Computed values

compound, space group, system, theory, remark, net spin moment of the cell [μB], largest spin moment on one atom [μB]
trigonal Hg6SSe2Te3, "P3m1, No. 156", "neutral missing Se atom (site 2 of 2), 36-atom cell", LAK, doubtful, 0.222, 0.046
LiZnP, F-43m, "neutral P-on-Zn antisite, 24-atom cell", LDA, doubtful, 0.328, 0.033
hexagonal H4PF, "P63mc, No. 186", "S replacing F, 1 in 6", PBEsol, -, 1, 0.127
spinel Rh2MnO4, -, "neutral missing Mn atom, 28-atom cell", LDA+U, "doubtful: the moment doesn't fit the electron count, so bands are partly filled on this k-mesh", 5.205, 4.555
orthorhombic Mg6As2BiSb, "Fmm2, No. 42", "neutral missing As atom, 30-atom cell", r²SCAN+D4, "doubtful: the moment doesn't fit the electron count, so bands are partly filled on this k-mesh", 0.850, 0.041
LaBN2, P-1, "neutral B vacancy (site 1 of 3), 24-atom cell", RPBE+D3, -, 1, 0.217
Mg2GeSiN4, Pc, "Bi substituting for Si, 1 in 4", LDA, -, 0.999, 0.113
orthorhombic MgKP, "Cmme, No. 67", "neutral Cu in an interstitial position, under -4.5% of biaxial strain in the (110) plane (on the ordered crystal's own axes), 24-atom cell", PBEsol, doubtful, 0.111, 0.008
monoclinic SnGe2Si3N8, "C2, No. 5", "In replacing Si (site 2 of 2), 1 in 6", mBJ, -, 1, 0.501
rhombohedral Zn2SSe, "R3m, No. 160", "In replacing Zn (next to 3 S and 1 Se), 1 in 14", LDA, "doubtful: the moment doesn't fit the electron count, so bands are partly filled on this k-mesh", 0.779, 0.235
rhombohedral Al5ScN6, "R3, No. 146", "neutral missing N atom (site 2 of 4), 24-atom cell", mBJ, -, 1, 0.306
rhombohedral ZnGeN2, "R3m, No. 160", "C replacing N (next to 1 Ge and 3 Zn), under -0.8% of biaxial strain in the (0001) plane (on the ordered crystal's own axes), 1 in 14", PBEsol, "doubtful: the moment doesn't fit the electron count, so bands are partly filled on this k-mesh", 0.653, 0.135